Formula & Functional & Remark & Result \\
\hline
one Au atom on free-standing monolayer 1H-MoS2 with three empty S columns about one ring & r2SCAN+rVV10 & not checked against measurements; leaving the opening costs more & permeation barrier across the sheet, referenced to the landing site 1.50 eV \\
one Ta atom on free-standing monolayer 1H-MoSe2 with one Se vacancy in the upper face & rev-vdW-DF2 on r2SCAN+rVV10 geometries & not checked against measurements; the path crosses beside the opening; from below, a trap on the path costs more to leave; assumes that the spin changes freely; this method shows no barrier at that structure & penetration barrier from below, relative to the landing site -0.02 eV \\
single Co atom on freestanding 1T-ZrS$_{2}$ monolayer with one S vacancy in the top S layer & rev-vdW-DF2 on r2SCAN+rVV10 geometries & not checked against measurements; assumes that the spin changes freely & top-to-bottom penetration barrier (E$_{b}$) from the as-landed adsorbed state 0.95 eV; penetration barrier from below, relative to the landing site 2.39 eV \\
one Pd atom on free-standing pristine monolayer 1H-WSe$_{2}$, at 2% biaxial tension & RPBE on r2SCAN+rVV10 geometries & not checked against measurements & permeation barrier across the sheet, referenced to the landing site 2.97 eV \\
one manganese atom on a free-standing graphene sheet with a 21.8° tilt boundary of 5- and 7-membered carbon rings & r2SCAN+rVV10 & not checked against measurements; assumes that the spin changes freely & permeation barrier across the sheet, referenced to the landing site 5.19 eV \\
lone indium atom on a free-standing one-layer 1H-MoS$_{2}$ membrane with one vacant S column (two S atoms missing) & RPBE on r2SCAN+rVV10 geometries & not checked against measurements & permeation barrier across the sheet, referenced to the landing site 4.92 eV \\
single K atom on freestanding 1H-WS$_{2}$ monolayer with two adjacent S vacancies in the top S layer & r2SCAN+rVV10 & not checked against measurements & top-to-bottom penetration barrier (E$_{b}$) from the as-landed adsorbed state 9.78 eV; penetration barrier from below, relative to the landing site 9.97 eV \\
single Co atom on freestanding 1H-WS$_{2}$ monolayer with two adjacent S vacancies in the top S layer & rev-vdW-DF2 on r2SCAN+rVV10 geometries & not checked against measurements & top-to-bottom penetration barrier (E$_{b}$) from the as-landed adsorbed state 3.06 eV; penetration barrier from below, relative to the landing site 1.76 eV \\
single Zn atom on unsupported graphene with a 5-7-7-5 Stone-Wales defect & HSE06+rVV10 on r2SCAN+rVV10 geometries & not checked against measurements & permeation barrier across the sheet, referenced to the landing site 6.11 eV \\
lone antimony atom on a free-standing one-layer 1H-MoS$_{2}$ membrane with one vacant S column (two S atoms missing) & RPBE on r2SCAN+rVV10 geometries & not checked against measurements & permeation barrier across the sheet, referenced to the landing site 4.04 eV \\
one Sc atom on free-standing pristine monolayer 1H-MoSe2 & RPBE on r2SCAN+rVV10 geometries & not checked against measurements; a trap on the path costs more to leave; assumes that the spin changes freely & permeation barrier across the sheet, referenced to the landing site 1.27 eV \\
one W atom on free-standing monolayer 1H-WS2 with a vacancy of one W and all its six S neighbours & rev-vdW-DF2 on r2SCAN+rVV10 geometries & not checked against measurements; the empty opening is metastable; assumes that the spin changes freely; leaving the opening costs more & permeation barrier across the sheet, referenced to the landing site 0.43 eV \\
single Rh atom on unsupported monolayer hexagonal BN with one B vacancy at 4% equibiaxial tensile strain & RPBE on r2SCAN+rVV10 geometries & not checked against measurements; leaving the opening costs more & permeation barrier across the sheet, referenced to the landing site 1.68 eV \\
one Cr atom on defect-free freestanding single-layer 1H-MoS$_{2}$ & HSE06+rVV10 on r2SCAN+rVV10 geometries & not checked against measurements; assumes that the spin changes freely & permeation barrier across the sheet, referenced to the landing site 3.61 eV \\
one Ir atom on free-standing pristine monolayer 1H-WSe2, at 4% biaxial tension & HSE06+rVV10 on r2SCAN+rVV10 geometries & not checked against measurements; a trap on the path costs more to leave & permeation barrier across the sheet, referenced to the landing site 0.02 eV \\
one Re atom on free-standing pristine monolayer GaS & r2SCAN+rVV10 & not checked against measurements; may not be converged; a trap on the path costs more to leave; the highest hop lies on one face, not in the crossing & permeation barrier across the sheet, referenced to the landing site 0.09 eV \\
single Ti atom on free-standing 1L 1H-MoS$_{2}$ with one S vacancy in the upper face at ε = +6% (biaxial tension) & RPBE on r2SCAN+rVV10 geometries & not checked against measurements; leaving the opening costs more & top-to-bottom penetration barrier (E$_{b}$) from the as-landed adsorbed state 1.03 eV; penetration barrier from below, relative to the landing site 1.03 eV; penetration barrier through the sheet from the most stable site 1.26 eV \\
one Ta atom on free-standing monolayer h-BN with a single B vacancy, at 6% biaxial tension & r2SCAN+rVV10 & not checked against measurements & permeation barrier across the sheet, referenced to the landing site 0.03 eV \\
one chromium atom on an unsupported, defect-free monolayer of 1T-HfS$_{2}$ & r2SCAN+rVV10 & not checked against measurements; may not be converged; assumes that the spin changes freely & permeation barrier across the sheet, referenced to the landing site 3.39 eV \\
single Ru atom on unsupported 1H-phase WSe$_{2}$ monolayer with one W atom removed & rev-vdW-DF2 on r2SCAN+rVV10 geometries & not checked against measurements; the saddle is unconfirmed; a trap on the path costs more to leave; from below, a trap on the path costs more to leave; leaving the opening costs more & top-to-bottom penetration barrier (E$_{b}$) from the as-landed adsorbed state 0.34 eV; penetration barrier from below, relative to the landing site 0.34 eV \\
single calcium atom on free-standing graphene with a four-atom vacancy centred on one C with its three neighbours, its 6 edge atoms each bonded to one H & rev-vdW-DF2 on r2SCAN+rVV10 geometries & not checked against measurements; leaving the opening costs more & permeation barrier across the sheet, referenced to the landing site 0.50 eV \\
Au single atom on free-standing 1L 1T-PtSe$_{2}$ with one V_Pt & RPBE on r2SCAN+rVV10 geometries & not checked against measurements; a trap on the path costs more to leave; leaving the opening costs more; this method shows no barrier at that structure & top-to-bottom penetration barrier (E$_{b}$) from the as-landed adsorbed state -0.01 eV \\
isolated W atom on unsupported graphene with a carbon divacancy & rev-vdW-DF2 on r2SCAN+rVV10 geometries & not checked against measurements; assumes that the spin changes freely; leaving the opening costs more & permeation barrier across the sheet, referenced to the landing site 1.79 eV \\
lone sodium atom on a free-standing one-layer 1H-TaS$_{2}$ membrane with one vacant S column (two S atoms missing) & r2SCAN+rVV10 on rev-vdW-DF2 geometries & not checked against measurements; noisy, as this method makes the sheet falsely magnetic & permeation barrier across the sheet, referenced to the landing site 3.37 eV \\